We ran r2SCANh on Al15Cu16SbSe16S16 (space group #1) (spin-paired calculation) and found that its V/N is 20.2 Å3/atom.

We ran r2SCAN+rVV10 on Ni2Te4I (space group #166) and found that its shear modulus is 21 GPa and its elastic modulus (E) is 55 GPa.

We ran r2SCAN+rVV10 on the (100) surface of Cu2GeTe2S (space group Imm2) and found that its E_surf is 0.49 J m⁻².

We ran r2SCAN on Fe16Hf6Si7 (space group #225) and found that its E_form is -0.41 eV per atom.

When In2Sc4C (space group #139) is calculated with r2SCAN (remark: the magnetic order is undecided), the magnetic moment per atom is 0.06 Bohr magnetons per atom.

When ZrSi2O6 (space group #15) is calculated with HSE06, the theoretical Eg is 6.79 eV.

When wurtzite-stannite ZnCu2GeS4 is calculated with the study of doping limits (r2SCAN, against HSE06's band edges), the n-type doping limit below the CBM is 0.91 eV and the p-type pinning level E_pin − E_VBM is 0.20 eV.

We ran r2SCAN+U on the ilmenite-type MnNiO3(0001) surface and found that its valence band maximum below the vacuum level is 5.78 eV.

We ran HSE06 on AuGeSiP3 (space group #8) and found that its V/N is 19.8 Å3/atom.

When BiErTe3 (space group #160) is calculated with r2SCAN+rVV10, the calculated density is 7.37 g/cm³ and the signed distance to the hull of all other phases (positive above) is 25 meV atom⁻¹.

We ran r2SCAN on Ho2Ni2Al (space group Immm) and found that its E_form is -0.57 eV per atom.

We ran r2SCAN on the CrGaO3(0001) surface (space group #148) and found that its E_surf is 1.19 J m⁻².

We ran r2SCAN on Hf2Ge (space group #189) and found that its magnetic moment per atom is 0.00 Bohr magnetons per atom.

When the Pd2ScLaGe2(0001) surface (space group #164) is calculated with r2SCAN, the E_surf is 1.38 J m⁻².

We ran r2SCAN for the defects, against the other code's G0W0 band edges on Cu2CaO4 (space group #88) and found that its Fermi-level limit for hole doping measured upward from the one-shot GW valence band top is 0.06 eV.

When the PbPd6Li(0001) surface (space group #194) is calculated with the study of adsorption in BEEF-vdW (on RPBE's structures), the σ_BEEF-vdW(ΔE_ads(C)) is 0.41 eV, the Bayesian error estimate for the CH3 adsorption energy (BEEF-vdW) is 0.19 eV and the standard deviation of E_ads(C) − E_ads(CH3) over the BEEF-vdW ensemble is 0.40 eV.

When SrYAgS3 (space group C2/m) is calculated with r2SCAN, the ionisation energy of a hydrogen-like donor is 32.5 meV, the aB* of a hydrogen-like donor is 13.5 angstrom and the static dielectric constant for point-charge screening is 16.5.

When In2CuPS2 (space group #119) is calculated with r2SCAN+rVV10, the calculated density is 4.79 g/cm³, the signed distance to the hull of all other phases (positive above) is 16 meV atom⁻¹ and the cohesive energy of the solid is 3.71 eV per atom.

When Mo4Y2O15 (space group #14) is calculated with an optimally tuned hybrid (PBE-based), the tuned fraction of short-range exact exchange is 24.1 % and the spread Ω of the Wannier function used in the optimal tuning is 1.09 Å².

When Os35DyTb18Si36 (space group #5) is calculated with r2SCAN, the E_form is -0.77 eV per atom.

When ordered Ba0.5Sr0.5TiO3 (space group #123) is calculated with r2SCAN, the magnetic moment per atom is 0.00 Bohr magnetons per atom.

When Cd3O2S (space group #9) is calculated with r2SCAN, the calculated density is 5.91 g/cm³, the signed distance to the hull of all other phases (positive above) is 88 meV atom⁻¹ and the cohesive energy of the solid is 2.99 eV per atom.

We ran r2SCAN on Ru2Cu3LiO6 (space group #12) and found that its shear modulus is 44 GPa and its elastic modulus (E) is 118 GPa.

When the Al6Co5Mn(100) surface (space group #65) is calculated with r2SCAN, the adsorption energy of intact NH3 (r²SCAN) is -0.90 eV.